DFT results

Rb₂BaPo₂ [P-3m1, #164] / r2SCAN / calculated density: 4.81 g/cm³ / formation energy ΔE_cp relative to the most competing phases: 68 meV atom⁻¹ / E_coh: 2.91 eV atom⁻¹
NaCaP [F-43m, #216] / a learned potential, harmonic, on a structure that the potential relaxed and DFT didn't / lowest zone-center optical phonon frequency (MLIP, imaginary shown as negative): 207 cm^-1 / ω_max(Γ) (MLIP, no LO-TO splitting): 243 cm^-1 / lowest phonon frequency at cell-doubling wavevectors from a machine-learning potential (negative if imaginary): 116 cm^-1 / wavenumber of the largest imaginary mode from a machine-learned force field (written as negative, 0 if absent): 0 cm^-1 / maximum phonon frequency (machine-learning potential): 313 cm^-1 / ⟨ω_ph⟩ (ML potential): 190 cm^-1
RbZnSb₂ [P4/nmm, #129] / r2SCAN+rVV10 / net magnetization: 0.00 μB per atom
LiMn₂O₃(OH)₃ [Cm, #8] / r2SCAN / net magnetization: 0.00 μB per atom